Simulation summary

crystal, symmetry, functional, lowest zone-centre optic mode frequency (negative when imaginary) [cm-1]
LaSc2In3, P4/mmm, MACE-MPA-0 (machine-learned potential), 65.12
V₄Fe₅Ga, "P4/mmm, No. 123", PET-OMat-S (machine-learned potential), 73.77
Co₂CuAl₄, "I4/mmm, No. 139", MACE-MPA-0 (machine-learned potential), 96.31
Cu₄Zn₃Al₂, "P-3m1, No. 164", DFT (PBEsol), 65.40
SrNiSiN, "P4/nmm, No. 129", DFT (PBEsol), 109.4
HfNbMn₂, "P4/mmm, No. 123", DFT (PBEsol), 100.1
Sr₄Te₃, "R-3m, No. 166", PET-OMat-S (machine-learned potential), 35.26
BaAu2ZnIn, I-4m2, PET-OMat-S (machine-learned potential), 45.49
V₁₀Mn, "C2/m, No. 12", SevenNet-l3i5 (machine-learned potential), 96.64
NbCo₄Al₅, "P4/mmm, No. 123", DFT (PBEsol), 98.71
RhAg₃Zn₄, "P4/mmm, No. 123", DFT (PBEsol), 64.38
CaNbO₄, "P-1, No. 2", MACE-MPA-0 (machine-learned potential), 74.30
PtGaGe, "F-43m, No. 216", MACE-MPA-0 (machine-learned potential), 139.6
Zn₄Al, "R-3m, No. 166", DFT (PBEsol), 60.06
ordered Sn₁.₅Ge₂.₅C, "Imm2, No. 44", DFT (PBEsol), 38.20
RhPCl2, P3m1, PET-OMat-S+D3(BJ) (machine-learned potential), 106.5